First-principles data

According to GAM, a sheet of H3CdSI3 [P1] (4 layers) has a hole mass (harmonic mean over directions) of 1.496 m_e.
At the r²SCAN+SOC level, C-site B (next to 3 Nb and 3 W) in ordered Ta₁.₅Nb₁.₅WC₂ [#156] (substituted fraction x = 1/16) (remark: doubtful: it includes the strain energy of another functional's geometry) shows a substitution energy of 0.1 eV.